First-principles data

(011̄8) rhombohedral Ta₈Nb₄N₁₁ surface (R3̄m) | r²SCAN | surface energy σ: 3.05 J m-2
orthorhombic K₂UW₂O₁₀ (Pnma) | HSE | calculated direct band gap: 4.07 eV
(100) cubic Pd₂B surface (Pa3̄) | the study of adsorption in BEEF-vdW (on RPBE's structures) | standard deviation of the hydrogen adsorption energy over the BEEF-vdW ensemble: 0.16 eV | standard deviation of the sulfur adsorption energy over the BEEF-vdW ensemble: 0.16 eV | BEEF-vdW error estimate for the adsorption energy of hydrogen relative to that of sulfur: 0.11 eV
rhombohedral Mg₃Hf₄N₈ (R3̄m) | r²SCAN | density: 8.29 g/cm³ | energy relative to competing phases: 277 meV per atom | cohesive energy of the solid: 5.95 eV/atom | density of states at the Fermi level: 0.25 per eV per atom
(021) triclinic KV₃Te₃ surface (P1̄) | r2SCAN+rVV10 | surface energy σ: 0.33 J m-2
Zr2OsIrSb2 (P-4m2), (201) surface | r²SCAN | surface energy σ: 1.65 J m-2
Cr3O5 (Cmcm), (011) surface | r2SCAN+rVV10 | work function Φ: 4.56 eV
BaPd2Se3 (P41212) | HSE | calculated electronic band gap: 1.26 eV